Computed values

## La₂WO₆ (P2₁/c), Cl atom occupying an O lattice site (site 2 of 3), Cl doping level: 8.33%
HSE results
calculated largest eigenvalue gap in the neighborhood of the Fermi level: 3.167 eV
calculated occupied-unoccupied gap: 1.647 eV
net spin magnetization integrated over the cell: 1 Bohr magnetons

## Ba2Sn3S8 (C2/m), As substituting for S (site 2 of 3), 1 in 16
GGA-PBEsol results
energy of substitution: 2.05 eV

## V2Ru3Fe3 (R3m), Ti substituting for V (14-fold site), 1 in 8
optPBE-vdW results
DOS near EF (about ±0.4 eV): 0.871 states/eV per atom
spin polarisation of the electronic states near the Fermi level: -6.01 %
net spin magnetization integrated over the cell: 35.4 Bohr magnetons
maximum site-projected spin moment: 2.840 Bohr magnetons

## (110) Mg₄AgGa₅ surface (P4/mmm), thickness t = 4.2 Å
r2SCAN+SOC results
remark: doubtful: it includes the strain energy of another functional's geometry
γ_surf: 0.71 J/m^2

## monoclinic In₂Ge₂O₇
DD-r2SCANH results
calculated largest eigenvalue gap in the neighborhood of the Fermi level: 5.166 eV
calculated occupied-unoccupied gap: 5.166 eV
experiment: band gap 4.43 eV

## SnSi₃ (Pm), neutral vacant Si site (site 9 of 9), 24-site supercell
HSE results
DOS near EF (about ±0.4 eV): 0.135 states/eV per atom

## TlNiGaF₆ (P312), neutral vacant F site, 27-atom supercell, referenced to the pure elements
HSE results
defect formation enthalpy ΔHf: 5.31 eV

## (001) B-Ta₂O₅ surface, thickness t = 13.4 Å
r²SCAN results
CBM depth below vacuum: 5.50 eV
experiment: Ta2O5 (phase not stated): electron affinity 3.3 eV

## W3Ta3Al2 (Pmm2)
PET-OMAD-S (machine-learned potential) results
incompressibility: 206 GPa

## (110) TiTa₂Ru₄Al surface (P4/mmm), thickness t = 8.7 Å
GGA-PBEsol results
γ_surf: 2.56 J/m^2

## Ba2IrO4 (I4/mmm), S substituting for O (next to 1 Ir), 1 in 20
GGA-PBEsol results
DOS near EF (about ±0.4 eV): 0.468 states/eV per atom

## HfTiN2 (P63/mmc), neutral Ti-on-Hf antisite, 32-atom cell
r²SCAN results
DOS near EF (about ±0.4 eV): 0.178 states/eV per atom